Simulation summary

Crystal; System; Functional; Zr-N Wiberg bond order (bond to the leaving group); Partial charge on the central Zr from IAO population analysis [e]; IAO atomic charge on the departing N atom [e]
third transition state in the aqueous cleavage of the Zr-N bond of Zr(OH)3-NHZr(OH)3 (a cluster model of the oxidised surface of a nitride of Zr) by HF2⁻; "3 further explicit waters, etchant at 1 mol/L, a path on which the metal first binds the new group; at this point: Zr-N breaks"; ωB97M-V/SMD//B3LYP-D4; 0.04; 1.81; -0.96